[r2SCAN ΔSCF on r2SCAN+rVV10 geometries] AlN(10-10), with one NH2 on each top Al and one H on each top N, Al atom (in AlBr2; bonded to 2 Br, and to 3 N of the surface) of the adsorbed product of the step N-H* + AlBr3 → N-AlBr2* + HBr, coverage 1.08 per nm² (remark: its lab check passed, but had no case like this; its calibration, in a metal, may not carry over; the product may have lower forms): core-level Al 2p3/2 binding energy (from the vacuum level of the adsorbate-free surface, calibrated to one measured line) = 78.66 eV
[HSE06 ΔSCF on r2SCAN+rVV10 geometries] CH3-terminated amorphous SiO2 (4.1 Si-CH3 nm⁻²), Al atom (in C2H6Al; bonded to 2 C, and to O of the surface) of reacted AlMe3 (split into C2H6Al (on O) and CH3 (on Si)), coverage 0.69 per nm² (remark: its lab check passed, but had no case like this; one small patch, and a learned potential made the glass; its calibration, in a metal, may not carry over; other products may be lower): core-level Al 2p3/2 binding energy (from the vacuum level of the adsorbate-free surface, calibrated to one measured line) = 79.23 eV
[PBEsol ΔSCF on r2SCAN+rVV10 geometries] bare NiAl(110), Al atom (bonded to 3 N, and to Ni of the surface) of intact adsorbed Al(NMe2)3, coverage 1.08 per nm² (remark: its lab check passed, but had no case like this; its calibration, in a metal, may not carry over): core-level Al 2p3/2 binding energy (from the Fermi level, calibrated to one measured line) = 72.86 eV
[PBEsol ΔSCF on r2SCAN+rVV10 geometries] clean surface of Al2O3 in the amorphous phase, surface Al atom (bonded to 3 O, and to Cl of the adsorbate; 0.2 Å below the adsorbate-free surface's top heavy atom) beside reacted TiCl4 (split into Cl3Ti (on Al and O) and Cl (on Al)), coverage 0.90 per nm² (remark: its lab check passed, but had no case like this; one small patch, and a learned potential made the glass; its calibration, in a metal, may not carry over; other products may be lower): core-level Al 2p3/2 binding energy (from the vacuum level of the adsorbate-free surface, calibrated to one measured line) = 80.20 eV
[RPBE ΔSCF on r2SCAN+rVV10 geometries] bare RuAl(110) surface, Al atom (bonded to 3 Cl, and to 2 Ru and Al of the surface) of intact adsorbed AlCl3, coverage 1.00 per nm² (remark: its lab check passed, but had no case like this; its calibration, in a metal, may not carry over; at best metastable, as a reacted form is lower): core-level Al 2p3/2 binding energy (from the Fermi level, calibrated to one measured line) = 73.87 eV
[HSE06 ΔSCF on r2SCAN+rVV10 geometries] pristine (001) facet of m-HfO2, Al atom (in C2H6Al; bonded to 2 C, and to 2 O of the surface) of reacted AlMe3 (split into C2H6Al (on Hf and O) and CH3 (on Hf)), coverage 0.95 per nm² (remark: its lab check passed, but had no case like this; the surface is metastable, as it has a lower form; its calibration, in a metal, may not carry over; other products may be lower): core-level Al 2p3/2 binding energy (from the vacuum level of the adsorbate-free surface, calibrated to one measured line) = 78.78 eV
[HSE06 ΔSCF on r2SCAN+rVV10 geometries] amorphous InGaZnO4 surface with OH at an areal density of 6.9 nm⁻², Al atom (in C4H10Al; bonded to 2 C, and to 2 O of the surface) of reacted AlEt3 (split into C4H10Al (on O) and C2H5 (on Ga)), coverage 0.86 per nm² (remark: its lab check passed, but had no case like this; one small patch, and a learned potential made the glass; the surface is metastable, as it has a lower form; its calibration, in a metal, may not carry over; other products may be lower): core-level Al 2p3/2 binding energy (from the vacuum level of the adsorbate-free surface, calibrated to one measured line) = 77.88 eV
[PBEsol ΔSCF on r2SCAN+rVV10 geometries] adsorbate-free Al(111), surface Al atom (bonded to 6 Al, and to Cl and Mo of the adsorbate; 0.3 Å above the adsorbate-free surface's top heavy atom) beside the adsorbed product of the step MoCl5 → MoCl4* + Cl*, coverage 0.91 per nm² (remark: its lab check passed, but had no case like this; the product may have lower forms): core-level Al 2p3/2 binding energy (from the Fermi level, calibrated to one measured line) = 73.18 eV, core-level Al 2p3/2 binding-energy shift (relative to the substrate's own line) = 0.54 eV
[HSE06 ΔSCF on r2SCAN+rVV10 geometries] gaseous aluminium monochloride (AlCl), Al atom (bonded to Cl), isolated molecule (remark: its lab check passed, but lacked some of these elements; its calibration, in a metal, may not carry over): core-level Al 2p3/2 binding energy (from the vacuum level, calibrated to one measured line) = 81.97 eV
[PBEsol ΔSCF on r2SCAN+rVV10 geometries] Si(100)(2×1) with 0.5 ML OH and 0.5 ML H paired on each dimer, with OH confined to one side of the row, Al atom (in C2H6Al; bonded to 2 C, and to 2 O of the surface) of reacted AlMe3 (split into C2H7AlO (with OH from the slab, on O) and CH3 (on Si)), coverage 0.85 per nm² (remark: its lab check passed, but had no case like this; its calibration, in a metal, may not carry over; other products may be lower): core-level Al 2p3/2 binding energy (from the vacuum level of the adsorbate-free surface, calibrated to one measured line) = 77.47 eV
[PBEsol ΔSCF on r2SCAN+rVV10 geometries] adsorbate-free Ru(0001), Al atom (bonded to 2 C, and to 3 Ru of the surface) of intact adsorbed AlHMe2, coverage 0.99 per nm² (remark: its lab check passed, but had no case like this; its calibration, in a metal, may not carry over; at best metastable, as a reacted form is lower): core-level Al 2p3/2 binding energy (from the Fermi level, calibrated to one measured line) = 72.36 eV